DFT results

sodium tetrasilicate (P2_1/c) / r2SCAN+rVV10 / ρ: 2.66 g/cc / decomposition energy ΔE_d (compound minus competing phases): 60 meV atom⁻¹ / cohesive energy of the solid: 5.96 eV atom⁻¹ [experiment: Na2Si4O9 (ertixiite, cubic): density 2.34 g/cm³ (calculated from X-ray cell)]
WSi2N4 (R-3m) / r2SCAN / ρ: 6.62 g/cc / decomposition energy ΔE_d (compound minus competing phases): -72 meV atom⁻¹ / cohesive energy of the solid: 6.31 eV atom⁻¹
TaNiB2 (Pnma), (201)-oriented surface, no spin / r2SCAN / electron work function: 4.77 eV
Rh2Hf3O9 (C2/c) / HSE06 / computed E_g (direct): 2.72 eV
Zn3Al2S6 (C2) / HSE06 / computed E_g (direct): 3.95 eV
thallium arsenic selenide (R3m) / a fit to the RPA's screening (on r2SCAN's bands) / range-separation parameter: 1.17 Å⁻¹
Cu4Mg8Al3SiSe16 (P1) / r2SCANh / enthalpy of formation: -1.06 eV atom⁻¹
Sc5Ni2Sb (I4/mcm) / r2SCAN / V/N: 19.8 A^3/atom